formula, symmetry, method, result, experiment
Zn4Rh3Ni, P4/mmm, r2SCAN, Re(ε) at 633 nm -3.8; imaginary part of the dielectric constant at a wavelength of 633 nm 15, -
AlIrLa, Pnma, r2SCAN, Re(ε) at 633 nm 7.5; imaginary part of the dielectric constant at a wavelength of 633 nm 19, -
Ni3MgB, Pm-3m, r2SCAN, minimum nickel–boron bond distance d_min 1.91 Å; minimum magnesium–nickel bond distance d_min 2.71 Å, -
AgSc2S4, Fd-3m, r2SCAN, avg. Bader vol. (Ag) 21.4 Å^3; avg. Bader vol. (Sc) 10.1 Å^3; avg. Bader vol. (S) 27.7 Å^3, -
Cu3Se2O6Cl2, P-1, r2SCAN, splitting between the top valence band and the next same-spin band 0.06 eV, -
TiInCuS4, Imma, r2SCAN, αs (opaque sample) 64 %; fraction of daylight transmitted by a 10-nm-thick film 58 %; width of the photon-energy range with hyperbolic dispersion 0.00 eV; average imaginary part of the interband relative permittivity (800–2500 nm) 10, -
MgNiRuP2, I-4m2, r2SCAN, CIELAB lightness L* 73; color coordinate a* 5; CIELAB b* 7; chroma (C*ab) 9, -
GaZnSc, P-6m2, r2SCAN, avg. Bader charge (Sc) 1.47 e; avg. Bader charge (Zn) -0.63 e; avg. Bader charge (Ga) -0.85 e, -
SnBi2Cs2S6, C2/m, r2SCAN shifted to the HSE06 gap+SOC, calculated absorption threshold measured from the band-gap energy 0.36 eV; direct absorption edge (α = 10 μm⁻¹) 2.61 eV; optical absorption coefficient for vertical transitions at a wavelength of 589 nm 0.71 per μm; η_max of an ideal 0.5 μm thick solar cell (direct transitions only) 17.0 %, -
MgBi2Se4, R-3m, r2SCAN+rVV10, formation energy -0.72 eV atom⁻¹, -
Al2CoO4 spinel, -, r2SCAN+U, MFA critical temperature Tc 24 K; Curie–Weiss θ -58 K, "Curie-Weiss temperature -104 K (spinel, 8% Co on B site, magnetic susceptibility)"
Ca4Cu2Au5, P2/m, r2SCAN, C_abs/V of a small sphere in water (400–700 nm) 24 μm²/μm³; C_abs/V of a small sphere in water (700–1350 nm) 10 μm²/μm³, -